First-principles data

We ran r2SCAN meta-GGA on the complex formed by the H interstitial and the N interstitial in diamond cubic elemental silicon (charge 0, C1 symmetry, local vibrational mode: the 3rd highest of 4) (remark: the structure may be metastable in r2SCAN) and found that its harmonic wavenumber is 1067 cm^-1, its harmonic wavenumber for a supercell of 64 lattice sites with single-k-point sampling is 1072 cm^-1 and its harmonic frequency ω with nitrogen-15 substituted for the defect's nitrogen-14 atom is 1041 cm^-1. We ran DFT (PBEsol) on the band of the O-H stretch of weakly hydrogen-bonded OH bonded to Si (one mode per cell) at the reacting site after the step O-H* + Si2Cl6 → O-Si(SiCl3)Cl2* + HCl (SiCl3 = trichlorosilyl) on amorphous SiO2 surface model (OH coverage = 4.1 nm⁻²) (simulation cell of 1.5 nm²) (remark: such values missed their lab check in r2SCAN+rVV10; one small patch, and a learned potential made the glass; the product may have lower forms) and found that its harmonic wavenumber is 3517 cm^-1.